1. BiSbNb2O8 (space group Cm): r²SCAN ΔH_f -2.25 eV atom⁻¹